Simulation summary

Within PBE+D3, a (010) slab of monoclinic Li2ZnGeO4 (lithium zinc germanate) (C2/m) (7.3 Å thin film) is found to have an EA of 3.41 eV.
Within PBEsol, a (11-20) slab of rhombohedral CoAl (cobalt aluminide) (R-3m) (9.4 Å thin film) is found to have a specific surface energy of 2.10 J/m².
Within PBEsol, the (11-20) surface of CoPd (R-3m) (6.6 Å film) is found to have a specific surface energy of 2.10 J/m².
A neutral P vacancy (site 3 of 3) in In5P3Sb2 (Cm) (30-atom cell, from the pure elements) was studied in PET-MAD-S 1.6 (machine-learned potential), where its E_f equals 2.73 eV.
Within LDA, a neutral O vacancy defect (v_O) in rutile ruthenium dioxide (24 atoms/cell) is found to have an average DOS within approximately ±0.4 eV of the Fermi level of 0.686 states/eV per atom.
Sb replacing Cd (Sb_Cd) in orthorhombic CdInAlO4 (Imma) (substituted fraction x = 1/4) was studied in PET-MAD-S 1.6 (machine-learned potential), where its energy of substitution equals 1.80 eV.
Within r2SCAN, MgCd4Zn3O8 (Pm) is found to have a computed largest energy gap near the Fermi level of 0.686 eV and a computed energy of the lowest unoccupied state relative to the highest occupied state of 0.686 eV.
Nb2W2S5TeSe2 (Pm) was studied in PET-OMat-S (machine-learned potential) (remark: doubtful: it includes the strain energy of another functional's geometry), where its heat of formation equals -0.75 eV/atom.
B replacing Si (B_Si) in zinc silicate-II (substituted fraction x = 1/4) was studied in LDA, where its energy of substitution equals 3.33 eV.
Within PBE, MgCdZn2S4 (P3m1) is found to have a unit-cell parameter a of 3.973 angstrom and a cell parameter along the c axis of 13.06 angstrom.
tetragonal CsYCdN2 (P-4m2) was studied in MACE-MPA-0 (machine-learned potential), where its stiffness matrix element C44 equals 5.46 GPa and its Poisson's ratio νH in the Hill approximation equals 0.316.
Sn replacing Mo (Sn_Mo) in hexagonal MoRuN2 (P6_3/mmc) (25% Sn-doped) was studied in LDA, where its average DOS within approximately ±0.4 eV of the Fermi level equals 0.687 states/eV per atom.